Calculated properties

We ran PBE on Ni and found that its bulk modulus is 201 GPa. In the lab, Ni (Fm-3m) shows a bulk modulus of 177.3 GPa (soft). We ran HSE06 on a nanosheet of CsF and found that its valence band maximum below the vacuum level is 6.49 eV. When Bi4N3F3 in C2/m is calculated with PBE, the formation energy from the elements is -0.65 eV per atom. When ordered Ge0.25Si0.75O2 in C2, No. 5 (+2.4% biaxial (001) strain at constant perpendicular cell length) is calculated with PET-OMAD-S (machine-learned potential), the strain energy is 2.581 meV per atom and the avg. in-plane stress (+ = tension) is 1.127 GPa. When BAlSb2 in R3m, No. 160 ((0001) biaxial strain, ε = -1%) is calculated with PBE, the electronic DOS in a window of about ±0.2 eV centered on the Fermi energy is 0.063 states/eV per atom, the strain energy is 1.994 meV per atom and the avg. in-plane stress (+ = tension) is -1.319 GPa. When beta-TaNO in P21/c, No. 14 is calculated with PBE0@PBE, the calculated bandgap energy is 3.97 eV. Experimentally, it has a band gap of 2.5 eV (approximate value). When ordered Al0.5Ga0.5P in P3m1, No. 156 ((0001) biaxial strain, ε = +2%) is calculated with GFN1-xTB (tight binding), the cell volume per atom is 22.6 Å3/atom. When ordered Sn0.0625Ge0.0625Si0.875 in P-4m2, No. 115 is calculated with PET-OMat-S (machine-learned potential), the bulk modulus is 80 GPa. We ran SevenNet-0 (machine-learned potential) on PbAuNd in P63mc, No. 186 and found that its cell volume per atom is 27.1 Å3/atom. We ran r2SCAN+D3(BJ) on ReW2TaS8 in P2/m, No. 10 and found that its electronic DOS in a window of about ±0.4 eV centered on the Fermi energy is 0.486 states/eV per atom. When CdNa6I8 in Fm-3m, No. 225 is calculated with PET-OMAD-S (machine-learned potential), the formation energy from the elements is -1.24 eV per atom. We ran HSE06 on CrMoO6 in P4/n (remark: doubtful) and found that its calculated bandgap energy is 0.67 eV.